First-principles data

## CHP (space group No. 160)
r2SCAN+rVV10 results
density: 2.18 g cm⁻³
energy relative to competing phases: 192 meV per atom
atomization energy per atom: 4.45 eV per atom

## W8Nb8GaInCs6O48 (space group No. 1)
r2SCAN+U results
total magnetic moment per atom: 0.00 μ_B/atom

## Rb2CeS3 (space group C2/m)
r2SCAN+rVV10 results
elastic shear modulus: 18 GPa
tensile modulus: 47 GPa

## Al2GaCo (space group No. 136), (111) surface plane
r2SCAN meta-GGA results
adsorption energy of the undissociated H2 molecule with the r²SCAN meta-GGA: -0.70 eV

## Co8Nb5Ti3Li3Si8 (space group No. 38), (100) surface plane, non-spin-polarized
r2SCAN meta-GGA results
γ_surf: 2.54 J/m2

## Sc2RbCsO4 (space group No. 129)
r2SCAN+rVV10 results
density: 4.27 g cm⁻³
energy relative to competing phases: 24 meV per atom
atomization energy per atom: 5.64 eV per atom

## PdSe (space group P42/m), (210) surface
r2SCAN meta-GGA results
γ_surf: 0.78 J/m2

## TaBaO3 (space group No. 194)
r2SCAN meta-GGA results
density: 8.61 g cm⁻³
energy relative to competing phases: 81 meV per atom
atomization energy per atom: 6.81 eV per atom
DOS(E_F): 0.20 per eV per atom

## ordered Ge0.125Si0.875 (space group No. 186)
HSE06 hybrid DFT results
computed E_g^dir: 0.77 eV
computed SOC-corrected band gap: 0.74 eV

## LaC6 (space group No. 194)
GGA-PBEsol results
bulk modulus: 195 GPa

## beta-lithium phosphate, H in an interstitial position (H_i)
the study of a defect in HSE06 (with r2SCAN's lattice and size correction) results
HSE06 donor ionization energy: 3.07 eV
defect acceptor charge transition level (CTL) relative to E_V from the HSE06 hybrid functional: 4.96 eV
HSE06 depth of the defect's deepest level from the nearer band edge: 3.07 eV
formation energy of interstitial H⁺ at the valence band maximum (HSE06, relative to H2 gas): -1.70 eV

## thorium diboride (space group No. 191), (21-31) surface plane
r2SCAN meta-GGA results
γ_surf: 1.89 J/m2

## Ba35GdGe15AsO4 (space group Pm)
HSE06 hybrid DFT results
computed bandgap: 0.00 eV

## Ga2Be2MgN4 (space group No. 164)
r2SCAN meta-GGA results
total magnetic moment per atom: 0.00 μ_B/atom

## Ga8C3N4 (space group R-3m)
HSE06 hybrid DFT results
computed bandgap: 0.00 eV

## TiBeSr2O5 (space group No. 74), (051) surface plane
r2SCAN meta-GGA results
γ_surf: 1.00 J/m2

## Ca2CrTc2O12 (space group C2/c)
r2SCAN meta-GGA results
total magnetic moment per atom: 0.00 μ_B/atom

## Rh2In2Sn (space group P-3m1)
r2SCAN meta-GGA results
density: 9.62 g cm⁻³
energy relative to competing phases: 10 meV per atom
atomization energy per atom: 4.26 eV per atom
DOS(E_F): 0.41 per eV per atom

## SnHf7O16 (space group No. 1), vacancy on the O sublattice (V_O)
the study of a defect in HSE06 (with r2SCAN's lattice and size correction) results
HSE06 donor ionization energy: 2.29 eV
energy distance from the anion vacancy's deepest charge transition level to the closer band edge with the HSE06 hybrid functional: 2.29 eV

## CaNi7Pt48Zn7Sn (space group F-43m)
r2SCAN meta-GGA results
remark: the magnetic order is undecided
total magnetic moment per atom: 0.19 μ_B/atom

## LiMgPdSn-type AlCoFeTi
r2SCAN meta-GGA results
density: 6.59 g cm⁻³
energy relative to competing phases: -14 meV per atom
atomization energy per atom: 4.88 eV per atom

## Ga2GeS (space group No. 122)
r2SCAN meta-GGA results
density: 4.59 g cm⁻³
energy relative to competing phases: 11 meV per atom
atomization energy per atom: 3.51 eV per atom

## Rb2HfO4 (space group No. 63)
HSE06 hybrid DFT results
computed bandgap: 5.12 eV

## Pt4Re2N (space group No. 194)
r2SCAN meta-GGA results
bulk modulus: 312 GPa